Simulation summary

Ir3Cu (space group R-3m) by DFT (r2SCAN) → electrical resistivity along the a axis at 300 K 6.2 μΩ·cm, c-axis resistivity at 300 K 8.0 μΩ·cm
LaGe (space group Cmcm) by DFT (r2SCAN) → electrical resistivity along the a axis at 300 K 89 μΩ·cm, resistivity ρ_b at T = 300 K 54 μΩ·cm, c-axis resistivity at 300 K 64 μΩ·cm [lab value: LaGe (Pnma): resistivity = 67 μΩ cm (298 K)]
Sc2RuIn (space group P4/mmm) by DFT (r2SCAN) → electrical resistivity along the a axis at 300 K 18 μΩ·cm, c-axis resistivity at 300 K 8.9 μΩ·cm
ErFe4B (space group P6/mmm) by DFT (PBEsol) → electrical resistivity along the a axis at 300 K 35 μΩ·cm, c-axis resistivity at 300 K 26 μΩ·cm